BaSr4S5 (Immm)
functional: r²SCAN+rVV10
rms vibrational amplitude of barium along a single axis at T = 0 K: 0.038 Å
rms vibrational amplitude of strontium along a single axis at T = 0 K: 0.043 Å
rms vibrational amplitude of sulfur along a single axis at T = 0 K: 0.054 Å

Co<sub>2</sub>ZnCaF<sub>8</sub> (Cmmm)
functional: r²SCAN+U
rms vibrational amplitude of calcium along a single axis at T = 0 K: 0.050 Å
rms vibrational amplitude of zinc along a single axis at T = 0 K: 0.043 Å
rms vibrational amplitude of cobalt along a single axis at T = 0 K: 0.042 Å
rms vibrational amplitude of fluorine along a single axis at T = 0 K: 0.067 Å

AlPTe4 (P-42c)
functional: r²SCAN+rVV10
rms vibrational amplitude of aluminum along a single axis at T = 0 K: 0.058 Å
rms vibrational amplitude of phosphorus along a single axis at T = 0 K: 0.053 Å
rms vibrational amplitude of tellurium along a single axis at T = 0 K: 0.047 Å

IrYSi (Pnma)
functional: r2SCAN
rms vibrational amplitude of yttrium along a single axis at T = 0 K: 0.037 Å
rms vibrational amplitude of iridium along a single axis at T = 0 K: 0.030 Å
rms vibrational amplitude of silicon along a single axis at T = 0 K: 0.047 Å

Ba4Mn3ScO12 (R-3m)
functional: r²SCAN+U
rms vibrational amplitude of barium along a single axis at T = 0 K: 0.037 Å
rms vibrational amplitude of manganese along a single axis at T = 0 K: 0.036 Å
rms vibrational amplitude of scandium along a single axis at T = 0 K: 0.042 Å
rms vibrational amplitude of oxygen along a single axis at T = 0 K: 0.058 Å

(VO)<sub>2</sub>F<sub>4</sub>·3H<sub>2</sub>O (C2/c)
functional: r²SCAN+U+rVV10
rms vibrational amplitude of vanadium along a single axis at T = 0 K: 0.042 Å
rms vibrational amplitude of oxygen along a single axis at T = 0 K: 0.070 Å
rms vibrational amplitude of hydrogen along a single axis at T = 0 K: 0.140 Å
rms vibrational amplitude of fluorine along a single axis at T = 0 K: 0.063 Å

ZnMgSe<sub>2</sub> (Cm)
functional: r²SCAN+rVV10
rms vibrational amplitude of magnesium along a single axis at T = 0 K: 0.060 Å
rms vibrational amplitude of zinc along a single axis at T = 0 K: 0.049 Å
rms vibrational amplitude of selenium along a single axis at T = 0 K: 0.044 Å

Na2VOF4 (C2/c)
functional: r²SCAN+U
rms vibrational amplitude of sodium along a single axis at T = 0 K: 0.067 Å
rms vibrational amplitude of vanadium along a single axis at T = 0 K: 0.043 Å
rms vibrational amplitude of oxygen along a single axis at T = 0 K: 0.073 Å
rms vibrational amplitude of fluorine along a single axis at T = 0 K: 0.066 Å

AlB2-type ScB<sub>2</sub>
functional: r2SCAN
rms vibrational amplitude of scandium along a single axis at T = 0 K: 0.038 Å
rms vibrational amplitude of boron along a single axis at T = 0 K: 0.053 Å

Hf2N2Se (P63/mmc)
functional: r2SCAN
rms vibrational amplitude of hafnium along a single axis at T = 0 K: 0.027 Å
rms vibrational amplitude of nitrogen along a single axis at T = 0 K: 0.050 Å
rms vibrational amplitude of selenium along a single axis at T = 0 K: 0.037 Å

Ba<sub>2</sub>MnP<sub>2</sub>O<sub>8</sub> (P2<sub>1</sub>/c)
functional: r²SCAN+U
rms vibrational amplitude of barium along a single axis at T = 0 K: 0.040 Å
rms vibrational amplitude of manganese along a single axis at T = 0 K: 0.046 Å
rms vibrational amplitude of phosphorus along a single axis at T = 0 K: 0.043 Å
rms vibrational amplitude of oxygen along a single axis at T = 0 K: 0.065 Å

CaSrO<sub>2</sub> (R-3m)
functional: r2SCAN
rms vibrational amplitude of strontium along a single axis at T = 0 K: 0.038 Å
rms vibrational amplitude of calcium along a single axis at T = 0 K: 0.046 Å
rms vibrational amplitude of oxygen along a single axis at T = 0 K: 0.059 Å

LaBa<sub>2</sub>O<sub>3</sub> (Immm)
functional: r2SCAN
rms vibrational amplitude of barium along a single axis at T = 0 K: 0.037 Å
rms vibrational amplitude of lanthanum along a single axis at T = 0 K: 0.036 Å
rms vibrational amplitude of oxygen along a single axis at T = 0 K: 0.067 Å

Sr2SnO4 (P42/ncm)
functional: r2SCAN
rms vibrational amplitude of strontium along a single axis at T = 0 K: 0.041 Å
rms vibrational amplitude of tin along a single axis at T = 0 K: 0.029 Å
rms vibrational amplitude of oxygen along a single axis at T = 0 K: 0.062 Å

Sc<sub>5</sub>Sb<sub>4</sub>S (I4/mmm)
functional: r2SCAN
rms vibrational amplitude of scandium along a single axis at T = 0 K: 0.053 Å
rms vibrational amplitude of antimony along a single axis at T = 0 K: 0.036 Å
rms vibrational amplitude of sulfur along a single axis at T = 0 K: 0.057 Å

CaFe2PN (Cmcm)
functional: r2SCAN
rms vibrational amplitude of calcium along a single axis at T = 0 K: 0.045 Å
rms vibrational amplitude of iron along a single axis at T = 0 K: 0.040 Å
rms vibrational amplitude of phosphorus along a single axis at T = 0 K: 0.045 Å
rms vibrational amplitude of nitrogen along a single axis at T = 0 K: 0.054 Å

AlNdGe<sub>2</sub>O<sub>7</sub> (P2<sub>1</sub>/c)
functional: r2SCAN
rms vibrational amplitude of neodymium along a single axis at T = 0 K: 0.031 Å
rms vibrational amplitude of aluminum along a single axis at T = 0 K: 0.043 Å
rms vibrational amplitude of germanium along a single axis at T = 0 K: 0.034 Å
rms vibrational amplitude of oxygen along a single axis at T = 0 K: 0.056 Å

MnSmSbO (P4/nmm)
functional: r2SCAN
rms vibrational amplitude of samarium along a single axis at T = 0 K: 0.034 Å
rms vibrational amplitude of manganese along a single axis at T = 0 K: 0.047 Å
rms vibrational amplitude of antimony along a single axis at T = 0 K: 0.039 Å
rms vibrational amplitude of oxygen along a single axis at T = 0 K: 0.055 Å

cubic perovskite MnRbF<sub>3</sub>
functional: r²SCAN+U
rms vibrational amplitude of rubidium along a single axis at T = 0 K: 0.049 Å
rms vibrational amplitude of manganese along a single axis at T = 0 K: 0.042 Å
rms vibrational amplitude of fluorine along a single axis at T = 0 K: 0.070 Å

hexagonal LiI
functional: r²SCAN+rVV10
rms vibrational amplitude of lithium along a single axis at T = 0 K: 0.103 Å
rms vibrational amplitude of iodine along a single axis at T = 0 K: 0.054 Å

silinaite (NaLiSi<sub>2</sub>O<sub>5</sub>·2H<sub>2</sub>O)
functional: r2SCAN
rms vibrational amplitude of sodium along a single axis at T = 0 K: 0.071 Å
rms vibrational amplitude of lithium along a single axis at T = 0 K: 0.081 Å
rms vibrational amplitude of hydrogen along a single axis at T = 0 K: 0.142 Å
rms vibrational amplitude of silicon along a single axis at T = 0 K: 0.042 Å
rms vibrational amplitude of oxygen along a single axis at T = 0 K: 0.065 Å

BeZnTe<sub>2</sub> (Pmn2<sub>1</sub>)
functional: r²SCAN+rVV10
rms vibrational amplitude of zinc along a single axis at T = 0 K: 0.048 Å
rms vibrational amplitude of beryllium along a single axis at T = 0 K: 0.071 Å
rms vibrational amplitude of tellurium along a single axis at T = 0 K: 0.038 Å

laurionite-type PbOHBr
functional: r2SCAN
rms vibrational amplitude of lead along a single axis at T = 0 K: 0.042 Å
rms vibrational amplitude of oxygen along a single axis at T = 0 K: 0.066 Å
rms vibrational amplitude of hydrogen along a single axis at T = 0 K: 0.153 Å
rms vibrational amplitude of bromine along a single axis at T = 0 K: 0.055 Å

AuRbBr<sub>2</sub>Cl<sub>2</sub> (C2/c)
functional: r²SCAN+rVV10
rms vibrational amplitude of rubidium along a single axis at T = 0 K: 0.060 Å
rms vibrational amplitude of gold along a single axis at T = 0 K: 0.040 Å
rms vibrational amplitude of bromine along a single axis at T = 0 K: 0.056 Å
rms vibrational amplitude of chlorine along a single axis at T = 0 K: 0.065 Å

InTe-II
functional: r²SCAN+rVV10
rms vibrational amplitude of indium along a single axis at T = 0 K: 0.046 Å
rms vibrational amplitude of tellurium along a single axis at T = 0 K: 0.043 Å

AlBa<sub>3</sub>Sb<sub>3</sub> (Cmce)
functional: r²SCAN+rVV10
rms vibrational amplitude of barium along a single axis at T = 0 K: 0.043 Å
rms vibrational amplitude of aluminum along a single axis at T = 0 K: 0.054 Å
rms vibrational amplitude of antimony along a single axis at T = 0 K: 0.042 Å

Cu<sub>2</sub>SiSe<sub>3</sub> (Cmc2<sub>1</sub>)
functional: r2SCAN
rms vibrational amplitude of copper along a single axis at T = 0 K: 0.053 Å
rms vibrational amplitude of silicon along a single axis at T = 0 K: 0.049 Å
rms vibrational amplitude of selenium along a single axis at T = 0 K: 0.042 Å

ZnBaCl<sub>4</sub> (Pbcn)
functional: r²SCAN+rVV10
rms vibrational amplitude of barium along a single axis at T = 0 K: 0.044 Å
rms vibrational amplitude of zinc along a single axis at T = 0 K: 0.052 Å
rms vibrational amplitude of chlorine along a single axis at T = 0 K: 0.066 Å

Mg2ZnF6 (P-3m1)
functional: r2SCAN
rms vibrational amplitude of magnesium along a single axis at T = 0 K: 0.052 Å
rms vibrational amplitude of zinc along a single axis at T = 0 K: 0.043 Å
rms vibrational amplitude of fluorine along a single axis at T = 0 K: 0.059 Å

AuK<sub>2</sub>PO<sub>4</sub> (P2<sub>1</sub>/m)
functional: r2SCAN
rms vibrational amplitude of potassium along a single axis at T = 0 K: 0.063 Å
rms vibrational amplitude of gold along a single axis at T = 0 K: 0.038 Å
rms vibrational amplitude of phosphorus along a single axis at T = 0 K: 0.046 Å
rms vibrational amplitude of oxygen along a single axis at T = 0 K: 0.066 Å

YCa<sub>2</sub>SbO<sub>6</sub> (R-3)
functional: r2SCAN
rms vibrational amplitude of calcium along a single axis at T = 0 K: 0.051 Å
rms vibrational amplitude of yttrium along a single axis at T = 0 K: 0.034 Å
rms vibrational amplitude of antimony along a single axis at T = 0 K: 0.028 Å
rms vibrational amplitude of oxygen along a single axis at T = 0 K: 0.059 Å

FeMn<sub>2</sub>Ge<sub>5</sub> (P-4n2)
functional: r2SCAN
rms vibrational amplitude of manganese along a single axis at T = 0 K: 0.040 Å
rms vibrational amplitude of iron along a single axis at T = 0 K: 0.040 Å
rms vibrational amplitude of germanium along a single axis at T = 0 K: 0.042 Å